a thermal average over PBEsol's bands (fitted to HSE06's, with spin-orbit coupling) predicts that CsGaSe2 (space group C2/c, monoclinic) (carriers: holes) has a hole conductivity effective mass (HSE06 bands) of 2.502 mₑ.